Simulation summary

- TiN(111), with a full layer of O in the places of the next N, and H on one O in three, F atom (bonded to C; one of 6 alike) of intact adsorbed hexafluoroacetylacetone (enol), coverage 1.08 per nm²: r2SCAN ΔSCF on r2SCAN+rVV10 geometries (remark: not checked against measurements; an idealized termination; a bond of the surface opens) core-level F 1s binding-energy shift (relative to F bonded to C in gaseous Hhfac, a mean over 6 such atoms, after adding the adsorbate-free surface's work function) -3.03 eV, initial-state part of the F 1s shift (relative to F bonded to C in gaseous Hhfac, a mean over 6 such atoms, after adding the adsorbate-free surface's work function) -1.66 eV, final-state (screening) part of the F 1s shift (relative to F bonded to C in gaseous Hhfac, a mean over 6 such atoms, after adding the adsorbate-free surface's work function) -1.37 eV
- the reaction Rh(CH3C(O)CHC(CH2)O)* → Rh* + CH3C(O)CHC(CH2)O* on Rh(100): r2SCAN+rVV10//rev-vdW-DF2 (remark: this method puts whole depositions too far uphill) reaction energy for separately adsorbed reactants and products -0.01 eV